DFT results

Measurements on MgSiO3 (Pnma) find a thermal conductivity of 5.1 W/(m K) (perovskite, polycrystal, 298 K, thermal diffusivity) and a thermal conductivity of 5.1 W/(m K) (perovskite, 300 K, dense body). Calculations on bridgmanite (MgSiO3) (Pnma, no. 62) (at 300 K) with r²SCAN yield a lattice thermal conductivity (a) of 15 W/(m K), a lattice thermal conductivity (b) of 16 W/(m K) and a lattice thermal conductivity (c) of 16 W/(m K). Calculations on iron scandium tin oxide (FeSc2SnO6) (P1, no. 1) (at 300 K) with r2SCAN+U yield a lattice thermal conductivity (a) of 8.9 W/(m K), a lattice thermal conductivity (b) of 8.8 W/(m K) and a lattice thermal conductivity (c) of 8.4 W/(m K). With r²SCAN, we obtain for MgAuO2 (Cmmm) (at 600 K) a lattice thermal conductivity of 6.6 W/(m K), an isotopically pure lattice thermal conductivity of 6.6 W/(m K), a lattice thermal conductivity in 100 nm grains of 4.8 W/(m K), a lattice thermal diffusivity of 2.0 mm²/s, an isochoric heat capacity of 3.24 MJ/(m³ K) and a heat capacity weighted anharmonic linewidth percent of frequency of 6.6. With r²SCAN, we obtain for YZnPO (R-3m) (at 600 K) a lattice thermal conductivity of 4.0 W/(m K), an isotopically pure lattice thermal conductivity of 4.1 W/(m K), a lattice thermal conductivity in 100 nm grains of 2.8 W/(m K), a lattice thermal diffusivity of 1.7 mm²/s, an isochoric heat capacity of 2.43 MJ/(m³ K) and a heat capacity weighted anharmonic linewidth percent of frequency of 4.5. Calculations on IrAsS4 (C2/m, no. 12) (at 300 K) with r2SCAN+rVV10 yield a lattice thermal conductivity of 24 W/(m K), an isotopically pure lattice thermal conductivity of 24 W/(m K), a lattice thermal conductivity in 100 nm grains of 13 W/(m K), a lattice thermal diffusivity of 13 mm²/s, an isochoric heat capacity of 1.89 MJ/(m³ K) and a heat capacity weighted anharmonic linewidth percent of frequency of 0.64. Calculations on nickel chromium sulfide (NiCr2S4) (C2/m, no. 12) (at 600 K) with r²SCAN yield a lattice thermal conductivity (a) of 2.2 W/(m K), a lattice thermal conductivity (b) of 3.8 W/(m K) and a lattice thermal conductivity (c) of 3.0 W/(m K). With r²SCAN, we obtain for zirconium germanide (ZrGe2) (Cmcm, no. 63) (at 600 K) (remark: metallic, and in good metals electrons carry most of the heat; by r2SCAN, their part is 27 W/(m K) at 300 K; the lattice part leaves out scattering by electrons, so may be too high) a lattice thermal conductivity of 6.9 W/(m K), an isotopically pure lattice thermal conductivity of 7.3 W/(m K), a lattice thermal conductivity in 100 nm grains of 5.6 W/(m K), a lattice thermal diffusivity of 3.1 mm²/s, an isochoric heat capacity of 2.24 MJ/(m³ K) and a heat capacity weighted anharmonic linewidth percent of frequency of 1.4. Calculations on Na2PtTeO6 (P-31c, no. 163) (at 600 K) with r²SCAN yield a lattice thermal conductivity (a) of 5.5 W/(m K), a lattice thermal conductivity (b) of 5.5 W/(m K) and a lattice thermal conductivity (c) of 1.3 W/(m K). With r²SCAN, we obtain for ScGeNbO6 (P42nm) (at 300 K) a lattice thermal conductivity of 9.3 W/(m K), an isotopically pure lattice thermal conductivity of 9.3 W/(m K), a lattice thermal conductivity in 100 nm grains of 6.5 W/(m K), a lattice thermal diffusivity of 3.3 mm²/s, an isochoric heat capacity of 2.78 MJ/(m³ K) and a heat capacity weighted anharmonic linewidth percent of frequency of 2.3. Calculations on wurtzite InSb (at 600 K) with r2SCAN+rVV10 yield a lattice thermal conductivity (a) of 4.5 W/(m K), a lattice thermal conductivity (b) of 4.5 W/(m K) and a lattice thermal conductivity (c) of 4.5 W/(m K). Calculations on NdS2 (P21/c) (at 300 K) with r²SCAN yield a lattice thermal conductivity (a) of 2.9 W/(m K), a lattice thermal conductivity (b) of 3.2 W/(m K) and a lattice thermal conductivity (c) of 3.1 W/(m K). With r2SCAN+rVV10, we obtain for strontium magnesium antimonide (Sr2Mg2Sb3) (C2/m, no. 12) (at 300 K) a lattice thermal conductivity (a) of 1.8 W/(m K), a lattice thermal conductivity (b) of 2.6 W/(m K) and a lattice thermal conductivity (c) of 2.1 W/(m K).